Simulation summary

At the AMSET without the carriers' screening of phonons (r2SCAN's bands fitted to HSE06's, with spin-orbit coupling) level, Sr4SeS3 (C2/m) shows a mobility of electrons at 300 K by AMSET of 36 cm²/(V s), a peak power factor with electrons at 300 K by AMSET of 4.6 μW/(cm K²), a Seebeck coefficient with 10¹⁹ electrons per cm³ at 300 K by AMSET of -264 μV/K, a peak figure of merit with electrons at 300 K for an assumed lattice of 0.12, a mobility of electrons at 300 K by AMSET along the second-best axis of 36 cm²/(V s) and a rate at which polar phonons scatter electrons in the pure crystal at 300 K of 118.9 per ps.
According to r2SCAN, SrZnIn2Sn (I4mm) has an energy of formation of -0.40 eV/atom.
At the Boltzmann equation in r2SCAN+rVV10 level, zinc-blende GeSi (F-43m) shows a share of the lattice thermal conductivity that is tunnelling between modes at 300 K by the Boltzmann equation in r2SCAN of 0.23 %, a ratio of the best direction's lattice thermal conductivity to the worst's at 300 K by the Boltzmann equation in r2SCAN of 1.00, a lattice thermal conductivity in its worst direction at 300 K by the Boltzmann equation in r2SCAN of 136.73 W/(m K), a mean width of the phonons, as a share of their frequency, at 300 K by the Boltzmann equation in r2SCAN of 0.16 % and a mean lattice thermal conductivity at 300 K by the Boltzmann equation in r2SCAN of 136.73 W/(m K).
According to a fit to the RPA's screening (on r2SCAN's bands), Bi$_2$Se$_2$S (#62) has an inverse range of the screening of 1.20 Å⁻¹.
At the r2SCAN+rVV10 level, SbSiSe (P-1) shows a volume of 28.3 Å³/atom.
At the r2SCAN, with independent particles level, Sc$_4$Mg$_3$Fe (#229) shows a film's extinction coefficient k at 365 nm of 2.25 and a film's refractive index n at 365 nm of 1.48.
According to an independent-particle absorption spectrum (r2SCAN+rVV10, shifted to G0W0's gap), SbAs$_3$Te$_6$ (#11) (remark: by direct transitions alone, 0.15 eV above the indirect gap) has a photon energy at which absorption reaches 1 per μm of 0.80 eV.
According to r2SCAN, α-LiAlO$_2$ has a shear modulus of 115 GPa and a Young's modulus of 278 GPa.
According to r2SCAN, K$_2$Ga(CO$_3$)(PO$_4$) (#11) has a bulk modulus of 54 GPa.
According to r2SCAN, columbite-type CdV$_2$O$_6$ has a computed band gap of 2.62 eV.
According to r2SCAN+DMFT at 600 K with J = 1.1 eV and a fixed double counting, paramagnetic, with an assumed rate for phonons, Fe$_6$CoGe (#166) (j: 1.1, double counting: fixed, bands: r2scan, kelvin: 600) has a paramagnet's resistivity at 600 K by DMFT of 133 μΩ cm and a paramagnet's Seebeck coefficient at 600 K by DMFT of 4.7 μV/K.
According to r2SCAN+DMFT at 600 K with a fixed double counting, Co$_3$Zn$_5$ (#65) has a resistivity's change with a tenth of the assumed scattering rate of 61 %.
At the r2SCAN level, Sc2SiTe (Cmcm) shows a computed band gap of 0.00 eV.
At the r2SCAN level, K$_2$SrP$_4$O$_{12}$ (#82) shows a bulk modulus of 29 GPa.
At the r2SCAN+rVV10 level, CaMg$_2$P$_2$ (#164) shows a volume of 21.4 Å³/atom.
According to r2SCAN+U, Zn$_3$Ni$_3$Sb$_4$O$_{16}$ (#14) has a bulk modulus of 119 GPa.
According to r2SCAN, CaTa$_2$N$_4$ (#40) has a volume of 12.0 Å³/atom.
According to Boltzmann equation in r2SCAN+rVV10, Mg$_2$SeS (#115) has a share of the lattice thermal conductivity that is tunnelling between modes at 300 K by the Boltzmann equation in r2SCAN of 0.39 %, a ratio of the best direction's lattice thermal conductivity to the worst's at 300 K by the Boltzmann equation in r2SCAN of 1.28, a lattice thermal conductivity in its worst direction at 300 K by the Boltzmann equation in r2SCAN of 16.52 W/(m K), a mean width of the phonons, as a share of their frequency, at 300 K by the Boltzmann equation in r2SCAN of 0.73 % and a mean lattice thermal conductivity in r2SCAN with dispersion forces at 300 K of 19.6 W/(m K).
At the r2SCAN level, Cd$_2$FeSbO$_6$ (#14) shows a bulk modulus of 188 GPa.
At the the Boltzmann equation for a metal (on r2SCAN's electron-phonon coupling, with PBEsol's spin-orbit correction) level, Ba2Au3Si (Fmmm) shows a mean free path of electrons at 300 K in r2SCAN, with any correction for spin-orbit coupling of 4.1 nm, a phonon-limited resistivity at 300 K of 94.51 μΩ cm, a resistivity at 300 K of a square wire 8 nm wide in r2SCAN, with any correction for spin-orbit coupling of 69.9 μΩ cm, a Drude lifetime of the electrons at 300 K in r2SCAN, with any correction for spin-orbit coupling of 8.8 fs, a ratio of the highest to the lowest resistivity by direction in r2SCAN, with any correction for spin-orbit coupling of 13.28 and a phonon-limited resistivity at 300 K along the best direction in r2SCAN, with any correction for spin-orbit coupling of 53.37 μΩ cm.
According to r2SCAN, Nb2GaC MAX phase (P63/mmc) has a phonon-limited resistivity at 300 K along the best direction of 18.63 μΩ cm.
At the r2SCAN level, Cu2ZnIn2S5 (Cm) shows an energy of formation of -0.70 eV/atom.
According to r2SCAN, carlfriesite (CaTe$_3$O$_8$) has a lattice thermal conductivity in its best direction at 300 K by the Boltzmann equation in r2SCAN of 5.80 W/(m K).
According to r2SCAN, Pd$_2$Al$_{13}$ (#2) has a net moment of 0.00 μB/atom.